The reaction O-H* + MoOCl4 → O-MoOCl3* + HCl at a full inhibitor layer of trimethoxy(propyl)silane (bound by Si(nPr)(OMe)3 + H* → SiC5H13O2* + CH4O; 2.8 per nm²) on amorphous SiO2 with 4.1 OH/nm² (simulation cell cross-section 1.45 nm²) was studied in r²SCAN+rVV10 (remark: one patch of a glass that a learned potential made; the slab has a lower form), where its reacting H···Cl separation at the transition state equals 1.37 angstrom, its reacting Mo···O separation at the transition state equals 2.13 angstrom, its reacting O···H separation at the transition state equals 1.54 angstrom and its reacting Mo···Cl separation at the transition state equals 2.60 angstrom. Within r²SCAN+rVV10, the reaction O-H* + MoCl5 → O-MoCl4* + HCl at a full inhibitor layer of HCOOH (bound by HCOOH + OH* → CHO2* + H2O; 4.5 per nm²) on amorphous Al2O3 with 7.2 OH/nm² (simulation cell cross-section 1.11 nm²) (remark: an unconfirmed saddle; one patch of a glass that a learned potential made; other bonds change too; the slab has a lower form) is found to have a reacting H···Cl separation at the transition state of 1.33 angstrom, a reacting Mo···O separation at the transition state of 1.90 angstrom, a reacting O···H separation at the transition state of 1.62 angstrom and a reacting Mo···Cl separation at the transition state of 3.90 angstrom.